compound & symmetry & case & method & remark & result \\
\hline
CrOBr & - & two-dimensional crystal, in-plane strain: +3%, biaxial & PBE+U & - & ionization energy 6.41 eV \\
HfSSe & P3m1 & +1% biaxial strain in the (0001) plane & HSE06@PBE & - & calculated smallest direct gap 2.588 eV \\
TiSiO4 & P-421m & on the lattice of GeSiO4 & DFT (PBE) & - & calculated smallest direct gap 1.703 eV \\
Fe$_{3}$PtNi$_{8}$ intermetallic & #47 & under biaxial strain of -1.5% in the (100) plane & EAM (force field) & - & energy relative to the unstrained cell 2.675 meV/atom; mean in-plane stress, positive in tension -2.647 GPa \\
Cu4SiCO6 & C2 & at 4 GPa & HSE03 & - & calculated band gap 2.75 eV \\
ReMoWO$_{9}$ (rhenium molybdenum tungsten oxide) & #156 & - & DFT (r2SCAN) & doubtful & mean distance to the nearest neighbour 1.875 Å \\
ScTaInAs & Pmmn & - & DFT (PBEsol) & - & density of states within about 0.2 eV of the Fermi level 0.511 states/eV per atom \\
ordered Mg$_{0.25}$Zn$_{0.75}$S$_{0.5}$Se$_{0.5}$ & #156 & uniaxial [1$\bar{1}$00] strain of +1% & PBE0@PBE & - & calculated band gap 3.36 eV \\
ordered Cd$_{0.5}$Zn$_{0.5}$SnO$_{3}$ & #146 & R3 ordered phase, 100% dissimilar pairs & MACE-MPA-0+D3(BJ) (machine-learned potential) & - & energy relative to the R3 order with 46% unlike pairs 7.674 meV/atom \\
Pb5TiV4O15 & Cmm2 & - & PBE+U & - & volume 14.4 Å³ per atom \\
Fe2AsCl & - & sheet, -0.8% uniaxial strain along a shortest lattice vector & DFT (PBE) & - & magnetic moment 1.17 μB per atom \\
LiAg$_{3}$Ir$_{2}$O$_{6}$ (lithium silver iridium oxide) & #12 & - & DFT (PBE) & - & density of states within about 0.4 eV of the Fermi level 0.482 states/eV per atom; spin polarisation near the Fermi level -40.86 %; largest spin moment on one atom 0.616 μB \\
Sr$_{2}$Cu$_{3}$O$_{4}$Cl$_{2}$ & #139 & constrained to the Sr$_{2}$Cu$_{3}$O$_{4}$Br$_{2}$ lattice & DFT (PBEsol) & - & calculated band gap 0.00 eV \\
TiSiC$_{2}$ & #160 & (0001)-plane biaxial strain: +1.5%, cell clamped out of plane & DFT (PBEsol) & - & lowest optical phonon at the zone centre (negative if imaginary) 172.3 cm⁻¹ \\
SnSi4CGe4 & R3m & - & PET-OMat-S (machine-learned potential) & - & shear modulus (Hill average) 36.05 GPa; Young's modulus (Hill average) 92.42 GPa; elastic constant C11 109.2 GPa; elastic constant C12 48.05 GPa; elastic constant C13 43.29 GPa; elastic constant C33 153.5 GPa \\
Cs2PbSnI6 & P4/m & at 4 GPa & DFT (LDA) & - & lattice constant a 7.961 Å; lattice constant c 6.050 Å; density 5.860 g/cm³; mean distance to the nearest neighbour 3.081 Å; shortest distance from I to its first shell of neighbours 2.920 Å; longest distance from I to its first shell of neighbours 3.025 Å \\